First-principles data

Calculations on YNi4B in P6/mmm, #191 with r2SCAN meta-GGA yield an Y 4d orbital occupancy per atom of 2.2, a centre of gravity of the occupied Y 4d states with respect to the Fermi energy of -2.98 eV, a Ni 3d orbital occupancy per atom of 8.8, a centre of gravity of the occupied Ni 3d states with respect to the Fermi energy of -2.16 eV, a B 2p orbital occupancy per atom of 2.7 and a centre of gravity of the occupied B 2p states with respect to the Fermi energy of -4.52 eV.
With r2SCAN+rVV10, we obtain for Ag2MgAlTe4 in I-4, #82 an unsigned quadrupole coupling constant (QCC) of Al of 0.338 MHz, a position of the highest-frequency peak in the aluminum NQR spectrum of 0.101 MHz, a principal EFG component Vzz at the Te site of 14.3 ×10²¹ V/m² and a Te-site field-gradient asymmetry parameter of 0.80.
With r2SCAN meta-GGA, we obtain for TaNb2B6 in P6/mmm an elastic shear modulus of 213 GPa, a tensile modulus of 518 GPa, a transverse contraction ratio of 0.21, a density ρ of 8.66 g/cm³, a bulk modulus (K) of 301 GPa and an AU of 0.25.
With r2SCAN+rVV10, we obtain for C8H14N4O in P-1, #2 a theoretical lowest direct bandgap of 3.22 eV.
With HSE06 hybrid DFT, we obtain for C2H12F6N6Zr in P-1, #2 a theoretical band gap of 6.57 eV.
Calculations on ScMg3Cu8 in P3m1, #156 with r2SCAN meta-GGA yield an unscreened Drude plasma energy of 4.70 eV, a smallest principal Drude plasma energy ħω_p of 3.75 eV, a lowest-energy plasmon of 11.63 eV, a plasmonic quality factor −ε1/ε2 at 633 nm of 0.80, a solar absorptivity of the opaque material of 25 % and a T_lum (film thickness 10 nm) of 28 %.
With r2SCAN meta-GGA, we obtain for MgCoGe in P4/nmm an elastic shear modulus of 56.9 GPa, a tensile modulus of 141 GPa, a transverse contraction ratio of 0.24, a density ρ of 5.69 g/cm³, a bulk modulus (K) of 88.5 GPa and an AU of 0.35.
Calculations on YNb2Al4 in I4/mmm with r2SCAN meta-GGA yield a 11 component of the elastic stiffness tensor in Voigt notation of 213 GPa, a 12 component of the elastic stiffness tensor in Voigt notation of 90.3 GPa, a 13 component of the elastic stiffness tensor in Voigt notation of 65.9 GPa, a 33 component of the elastic stiffness tensor in Voigt notation of 210 GPa, a 44 component of the elastic stiffness tensor in Voigt notation of 82.7 GPa and a 66 component of the elastic stiffness tensor in Voigt notation of 115 GPa.